formula	symmetry	case	theory	remark	a_iso(²⁷Al) [MHz]	²⁷Al anisotropic hyperfine constant b (A∥ = a + 2b) [MHz]
wurtzite aluminum nitride	-	Ti_Al-Li_Al associate, charge +1, spin 1, about C1 symmetry, nucleus: Al with 4 N at 1.87 to 1.90 Å, 3.18 Å from the atom with the most spin	PBEsol on HSE06 geometries	the ground state is unsure; the isotropic part lacks core polarization	-9.58	0.43
α-aluminum oxide	R-3c	point defect Ta_i, charge 0, spin 1/2, about C1 symmetry, nucleus: Al with 5 O at 1.84 to 2.09 Å, 2.58 Å from the atom with the most spin	DD-PBE0 on HSE06 geometries	the isotropic part lacks core polarization	-90.0	-1.59
HfO2	Pca21	Al on Hf's site next to Si on Hf's site, charge 0, spin 1/2, about C1 symmetry, nucleus: Al with 5 O at 1.86 to 1.95 Å, part of the defect, 1.95 Å from the atom with the most spin	PBEsol on HSE06 geometries	a lower, rearranged state exists; the electron may be partly the host's own; the isotropic part lacks core polarization	-22.5	0.64
HZO (HfZrO4)	Pc	Ta_Hf-Al_Zr associate, polar orthorhombic phase, Hf and Zr in alternate (001) planes, charge +1, spin 1/2, about C1 symmetry, nucleus: Al with 6 O at 1.92 to 1.98 Å, part of the defect, 1.96 Å from the atom with the most spin	HSE06	a lower, rearranged state exists; the isotropic part lacks core polarization	-25.1	0.97